Computed values

Task: estimate the ωB97X-D3(BJ) result for the gas-phase protolysis WH2Cp2 + HCl → WH2CpCl + CpH.
Answer: entropy change of the reaction at 298 K and 1 bar 57.4 J/(mol K) and ΔZPVE from reactants to products 3.7 kJ/mol

Task: estimate the LC-ωPBE-D3(BJ)/SMD//B3LYP-D4 result for the aqueous cleavage of the Si-C bond of SiF-CH2 at a corner of the cage Si4(CH2)6, whose other corners bear H (a cluster model of SiC) by acid hydrolysis with H3O⁺ (direct mechanism with no adduct intermediate, 3 additional explicit waters, etchant concentration 1 mol/L) (remark: this method missed its lab check; probably too high, as the hydronium must stay beside the bond).
Answer: Gibbs free energy of association of the separated reactants into the reactant complex at 25 °C 34.2 kJ/mol, Gibbs energy of the transition state relative to the separated reactants (Si-O forms, Si-C breaks and 4 H transfers, 25 °C) 188.7 kJ/mol and ΔG$_{PC}$ relative to isolated reactants (T = 25 °C) -22.9 kJ/mol

Task: estimate the r2SCAN+rVV10//rev-vdW-DF2 result for solid Zn(C8H14NO2)2 (C8H14NO2 has SMILES CCCN=C(C)C=C([O-])OC) (molecular crystal, space group P-1, Z = 2 in the primitive cell) (remark: the same calculation in rev-vdW-DF2 missed its lab check on differences between like compounds; melting and decomposition are ignored).
Answer: common logarithm of the equilibrium vapor pressure in Pa at 25 °C -7.3, common logarithm of the equilibrium vapor pressure in Pa at 125 °C -0.7, common logarithm of the equilibrium vapor pressure in Pa at 175 °C 1.5, common logarithm of the equilibrium vapor pressure in Pa at 225 °C 3.2 and T$_{subl}$ at p$_{sat}$ = 1 Torr 465 K

Q: What does r2SCAN ΔSCF on HSE06 geometries give for an Al atom (bonded to 3 O at 1.77 to 2.01 Å; 1.6 Å from the defect's centre; 3.7 Å into the amorphous Al2O3 from the interface) at an O vacancy (charge 0; 5.1 Å into the amorphous Al2O3 from the interface) in a stack of non-crystalline Al$_2$O$_3$ layer over a non-crystalline InGaZnO$_4$ underlayer (remark: atoms' shifts narrowly missed their lab check; one small model of the interface; the frozen core made Al's shifts 12% off in test molecules)?
A: The Al 2p core-level shift (CLS) referenced to the same atom in the defect-free cell is -1.00 eV.

Task: estimate the DFT-PBEsol result for WSi$_2$ (amorphous) (quenched from the melt) (remark: not fully relaxed; a learned potential made the glass).
Answer: N(E$_F$) 0.38 states/(eV atom) and energy above the I4/mmm crystal 0.476 eV/atom

Q: What does DD-PBE0 on r2SCAN geometries give for an additional tin atom in the amorphous AlN matrix (q = +1 e, averaged over the simulation cells) (remark: not checked against measurements; a learned potential made the glass; charge or spin leaves the guest in some cells)?
A: The E$_m$ (10 Å, from lowest-energy site) is 4.57 eV.

Task: estimate the HSE06 ΔSCF result for an O atom (bonded to 1 H at 0.96 Å, 1 Al at 1.88 Å and 1 Ga at 1.97 Å; bonded to the added H; 0.4 Å into the amorphous Al2O3 from the interface) at an O vacancy with added 2 H (charge +2; 0.9 Å into the amorphous InGa3Zn2O8 from the interface) in a stack of amorphous Al2O3 on amorphous InGa3Zn2O8 (remark: atoms' shifts narrowly missed their lab check; one small model of the interface; includes a wider rearrangement of the stack; includes this model's interface dipole).
Answer: oxygen 1s binding energy minus its average over the interior of the amorphous InGa$_3$Zn$_2$O$_8$ lacking the defect 0.92 eV

Task: estimate the DFT (LDA) result for 2L InSe in the parallel AbbA BccB structure (-2% in-plane biaxial strain, sites labeled bottom to top, uppercase for anions and lowercase for cations) (remark: not checked against measurements).
Answer: VBM energy with the top-side vacuum level set to zero -5.907 eV and E$_{CBM}$ − E$_{vac}$ (top side) -4.508 eV

Task: estimate the RPBE on r2SCAN geometries result for dissolved Cu in MoN (molybdenum mononitride) [Pnma, no. 62] (chemical potentials bounded by the elemental phases or spontaneous vacancy formation, competing compounds not considered) (remark: the same calculation in r2SCAN missed its lab check; the perfect host can distort, which makes this less sure; this route is in doubt).
Answer: activation energy for Mo-vacancy-mediated diffusion at equilibrium under Mo-rich conditions, referenced to the most stable site 2.79 eV and activation energy for Mo-vacancy-mediated diffusion at equilibrium under N-rich conditions, referenced to the most stable site 2.35 eV

Task: estimate the r2SCAN+rVV10 result for single Cu atom on freestanding monolayer 1H-MoSe$_2$ with an O_Se substitutional defect in the upper face (remark: this method missed its lab check).
Answer: E$_{bind}$ at the most favourable binding site, free-atom reference, positive when bound 1.63 eV, formation energy at the most stable site, referenced to bulk Cu 2.50 eV and energy of the most strongly bound site measured from the adatom state on the pristine sheet -0.01 eV

Task: estimate the ωB97X-D3(BJ) result for gaseous WO(NMe2)2 (name: bis(dimethylamido)oxotungsten).
Answer: W–O separation 1.687 Å, distance from the tungsten centre to a ligand nitrogen atom 1.923 Å, N–W–N angle 130 ° and bond angle ∠(N–W–O) 115 °

Q: What does r2SCAN-D4//ωB97X-D3(BJ) give for gaseous Cr(OH)2⁻ (sextet, anion of: dihydroxochromium)?
A: The electronic energy of the S = 3/2 state relative to the S = 5/2 state is 0.40 eV.

Task: estimate the PBEsol ΔSCF on r2SCAN+rVV10 geometries result for a surface Zn atom (bonded to 3 O, and to O of the adsorbate; 2.7 Å below the adsorbate-free surface's top heavy atom) beside intact adsorbed H2O2 on bare, unpassivated amorphous InGaZnO$_4$ (adsorbed at a surface density of 0.86 × 10¹⁴ per cm²) (remark: its lab check passed, but had no case like this; one small patch, and a learned potential made the glass; at best metastable, as a reacted form is lower).
Answer: Zn 2p3/2 relative binding energy (substrate line set to zero) 0.14 eV

Q: What does B2GP-PLYP-D3(BJ)//ωB97X-D3(BJ) give for cleavage of the MnBr(CO)–CO bond in gas-phase MnBr(CO)$_2$ (remark: not checked against measurements; spin-contaminated)?
A: The BDE(0 K) is 0.71 eV.

Task: estimate the DFT (r2SCAN) result for an O atom (bonded to 3 Ga; 2.64 Å from the defect) at an O vacancy holding one H (charge +1; as H on metal; the missing O was bonded to 3 Ga; nearest metals Ga at 1.9 Å, Ga at 2.1 Å, Ga at 2.3 Å, In at 3.0 Å and Ga at 3.4 Å) in amorphous In-Ga mixed oxide with a molar In-to-Ga ratio of 1:5 (remark: not checked against measurements; a learned potential made the glass; without the cell's charged background, about 0.2 eV higher per unit of positive charge; with the core hole its sign may differ).
Answer: O 1s BE shift (initial state only) vs. mean O BE of the defect-free film 0.25 eV and defect-induced initial-state shift in the O 1s binding energy of the same atom 0.21 eV

Q: What does transition-state theory with Eckart tunneling on ωB97M-V//ωB97X-D3(BJ) give for the gas-phase reaction Si(CH3)3(OCH3) + HOSiH2OSiH2OH → Si(CH3)3(OSiH2OSiH2OH) + CH3OH (second reactant: a molecular model of a pair of neighbouring silanols; surface modeled: silica) (remark: not checked against measurements; a proton relay through the neighboring OH wasn't searched, and can be far lower)?
A: The log10 of the bimolecular rate constant in cm³/(molecule·s) at 100 °C (high-pressure limit) is -29.6, the log10 of the bimolecular rate constant in cm³/(molecule·s) at 200 °C (high-pressure limit) is -26.9, the log10 of the bimolecular rate constant in cm³/(molecule·s) at 300 °C (high-pressure limit) is -25.1 and the log10 of the bimolecular rate constant in cm³/(molecule·s) at 400 °C (high-pressure limit) is -23.9.

Task: estimate the LAK result for C replacing O in amorphous HfO$_2$ between platinum (111) electrodes (1.2 Å from the terminating plane of the electrode at interface 1, local bonding 2 Hf + 1 Pt, density per area 9.9×10¹³ cm⁻²) (remark: one site in one model; the defect moves or rebonds away from this site; includes another atom's leaving its site; includes a wider rearrangement of the stack; run without spin; not checked against measurements).
Answer: formation energy at the electrode Fermi level, referenced to graphite and molecular O$_2$ 2.83 eV

Q: What does r2SCAN+rVV10 give for a shorted metal-ferroelectric-metal structure of Pca2_1 Hf$_{0.5}$Zr$_{0.5}$O$_2$(001) with Zr(0001) as top and bottom electrodes (8 cation planes thick, ordered alloy, hcp Zr strained to fit the film, abrupt single-domain model, polarization counted from cubic fluorite, planes counted from the interface that the polarization points away from) (remark: not checked against measurements; the electrode is strained by up to 6.6%; an electrode reconstructed)?
A: The DOS at the Fermi level in cation layer 7 is 0.020 per eV per cation and the DOS at the Fermi level in cation layer 8 is 0.25 per eV per cation.

Task: estimate the DFT (r2SCAN) result for ZrO$_2$ + 12.5 at.% Sn (cation basis), orthorhombic Pbca, antipolar (cell and ions relaxed to zero stress, single Zr$_{28}$Sn$_4$O$_{64}$ SQS cell) (remark: not checked against measurements).
Answer: energy relative to the polar orthorhombic Pca2_1 phase -3.2 meV per formula unit

Task: estimate the r2SCAN ΔSCF on r2SCAN+rVV10 geometries result for a C atom (bonded to 3 H and N; one of 4 alike) of intact adsorbed SiMe2(NMe2)2 on bare RuAl(110) (coverage 1.00 per nm²) (remark: not checked against measurements).
Answer: initial-state part of the C 1s shift (relative to C bonded to 3 H and N in gaseous SiMe2(NMe2)2, after adding the adsorbate-free surface's work function) 1.73 eV

Task: estimate the harmonic transition-state theory on RPBE//rev-vdW-DF2 result for the elementary step (CH3)2NNH2* + * → CH3N(CH2)NH2* + H* on W(110).
Answer: log10(k$_1$/s⁻¹), forward step, T = 200 °C 7.5, log10(k$_1$/s⁻¹), forward step, T = 300 °C 8.4, log10(k$_1$/s⁻¹), forward step, T = 400 °C 9.0, log10 of the reverse rate constant in s⁻¹ at 300 °C, per site at unit coverages 1.6 and log10 of the reactive sticking probability at 300 °C -3.9

Task: estimate the transition-state theory on RPBE with PBEsol's prefactor result for Cu/Ir(2 ML)/Rh(111) (single adatom, pseudomorphic film) (remark: not checked against measurements; the added element's arrangement is assumed; only a scale, as the barrier is under 3 kT).
Answer: single-path hopping rate in the most favorable direction at 250 °C 1.2e+11 s⁻¹ and single-path hopping rate in the most favorable direction at 400 °C 2.3e+11 s⁻¹

Q: What does LDA on r2SCAN+rVV10 geometries give for substitutional F_O defect at the (010) 180° domain wall of Pca2_1 HfO$_2$ (no sign change of the tetragonal X$_2$⁻ mode, polar layers in register, net charge +1, defect at fractional position (0.25, 0.25, 0.25) of the nonpolar parent, O site with CN = 4, wall area 53 Å² per defect) (remark: not checked against measurements; uncorrected for its images' field, which can attract the wall)?
A: The E$_{bind}$ (defect–wall, positive when attractive) is 0.504 eV and the abs(E$_{domain}$ 1 − E$_{domain}$ 2) of the defect is 0.001 eV.

Task: estimate the hybrid DFT (HSE06) result for monoclinic (P21/c) ZrO2 with S on 3.12% of the anion sites (Zr$_{32}$O$_{62}$S$_2$ supercell, zero stress).
Answer: one third of the trace of the static dielectric tensor at fixed strain 20.7, smallest principal component of the clamped static dielectric tensor 17.2, middle eigenvalue of the static dielectric tensor at fixed strain 21.6 and ε$_{max}$^S (static, largest principal value) 23.2

Task: estimate the HISS result for a F-on-C substitution in 4H-silicon carbide [P6$_3$mc, no. 186] (at the k site of C, total magnetic moment 1 μ_B for q = +2 and 0 μ_B for q = +1) (remark: one charge is never the lowest (negative U)).
Answer: generalised configuration coordinate offset ΔQ between the +2 and +1 charge states 2.89 amu^½ Å and largest shift in atomic position between the relaxed +2 and +1 charge states 0.32 Å

Task: estimate the B2GP-PLYP-D3(BJ)//ωB97X-D3(BJ) result for the reaction InCl$_3$(CO)(g) + e⁻ → InCl$_2$(CO)⁺(g) + Cl⁻(g) + e⁻ (remark: not checked against measurements).
Answer: 0 K thermochemical threshold energy 7.89 eV

Q: What does r2SCAN molecular dynamics give for one impact of a neutral 5 eV F atom on bare monoclinic HfO2(-111) (incident along the normal, aimed at a point 0.1 Å from the highest Hf atom, on a line that passes 1.69 Å from O at the top and 0.10 Å from Hf 0.9 Å below the top, slab at 0 K, depths below the host's highest atom, negative above it) (remark: the total energy wasn't well conserved; one trajectory, not a mean)?
A: The ΔPE at 1.2 fs is -0.18 eV, the ΔPE at 9.9 fs is -0.35 eV, the ΔPE at 18.3 fs is -0.88 eV, the ΔPE at 26.2 fs is -1.73 eV, the ΔPE at 34.9 fs is 4.04 eV and the ΔPE at 38.9 fs is 1.23 eV.

Q: What does RPBE//r2SCAN+rVV10 give for the reaction B2H6(g) → BH3* + BH3(g) (dissociative adsorption) at the two atoms of one dimer (bare Ge and bare Ge) on otherwise Cl-covered Ge(001)-2×1 (2.56 nm² cell) (remark: not checked against measurements)?
A: The adsorption energy before reaction, E(adsorbed) − E(separated) is -0.01 eV and the E$_{rxn}$ (separated products vs. separated reactants) is 1.15 eV.

Q: What does HSE06 (partly with r2SCAN force constants) + T-matrix and Boltzmann transport give for a Te-on-As substitution in zinc-blende gallium(III) arsenide (defects of charge +1, ignoring scattering from mobile carriers) (remark: the same calculation in r2SCAN missed its lab check on dopants that give free carriers; the defect's scattering is probably a little low)?
A: The critical defect density n$_c$ for a 10% loss of lattice thermal conductivity (LTC) at 300 K is 2.7e+19 cm^-3 and the critical defect density n$_c$ for a 50% loss of lattice thermal conductivity (LTC) at 300 K is 4.2e+20 cm^-3.

Q: What does rev-vdW-DF2 give for the splitting of adsorbed Al(CH$_3$)$_2$Cl into adsorbed Al(CH$_3$)$_2$ and one chlorine adatom on the Al-terminated (001) face of theta-phase CuAl$_2$ precovered with copper at an areal density of 21.9 atoms/nm² (surface cell area 1.46 nm²) (remark: the layer has a lower arrangement that the search missed; the barrier may be too high, as the path starts above the reactants' lowest state; the surface itself rearranges; counts from the reactant's rearranged layer; the top may be too high, as its layer is in a higher form than the reactant's; the layer is metastable)?
A: The Al-Cl separation at the saddle point for the dissociating bond is 2.89 Å, the abs(ν$_{imag}$) at the TS, rigid slab is 55 cm⁻¹, the net Bader charge on the adsorbate in the activated complex is 0.05 e and the E$_{ZPE}$(TS) − E$_{ZPE}$(IS) is -0.02 eV.

Task: estimate the DFT (LDA) result for polar Pca2₁ HfO$_2$ with cation-site fractions of 6.25% Gd and 6.25% Nb (cell and ions relaxed to zero stress, single Hf$_{28}$Gd$_2$Nb$_2$O$_{64}$ SQS cell) (remark: not checked against measurements).
Answer: tr(ε$_∞$)/3 5.27

Q: What does LAK give for B2 ScRu [Pm-3m] (r2SCAN structure)?
A: The average carrier speed at the Fermi level is 7.81 ×10⁵ m/s.